We ran PBEsol on HSE06 geometries on a substitutional Fe impurity at the Al site in wurtzite AlN (charge +1, spin 2, about C3v symmetry, nucleus: Fe with 4 N at 1.89 to 1.91 Å, part of the defect and with the most spin) (remark: transition-metal guests' couplings missed their lab check; the orbital term is left out, and may be large) and found that its A_iso(⁵⁷Fe) is -11.3 MHz and its ⁵⁷Fe dipolar hyperfine parameter A_dip (A∥ = A_iso + 2A_dip) is -3.58 MHz.
When a substitutional Fe impurity at the Mg site in periclase (MgO) (charge +1, spin 5/2, about Oh symmetry, nucleus: Fe with 6 O at 2.05 Å, part of the defect and with the most spin) is calculated with PBEsol on HSE06 geometries (remark: transition-metal guests' couplings missed their lab check; the orbital term is left out, and may be large), the A_iso(⁵⁷Fe) is -16.6 MHz and the ⁵⁷Fe dipolar hyperfine parameter A_dip (A∥ = A_iso + 2A_dip) is 0.00 MHz.